With RPBE//rev-vdW-DF2, we obtain for the loss of one F atom from adsorbed SiF₂ to the Ru(0001) surface, leaving SiF* and F* a forward barrier E_a,fwd, referenced to the adsorbed reactant of 1.09 eV and a transition-state energy relative to the gas-phase reactant of -1.16 eV.
With rev-vdW-DF2, we obtain for the loss of one H atom from adsorbed MoHF₄ to the Mo(110) surface, leaving MoF₄* and H* (remark: this method missed its lab check) a forward barrier E_a,fwd, referenced to the adsorbed reactant of 0.03 eV.
With optB88-vdW//rev-vdW-DF2, we obtain for the loss of one H atom from adsorbed NHNH to the Rh(211) surface, leaving NHN* and H* (remark: the same calculation in rev-vdW-DF2 missed its lab check) a forward barrier E_a,fwd, referenced to the adsorbed reactant of 1.07 eV and a transition-state energy relative to the gas-phase reactant of -1.46 eV.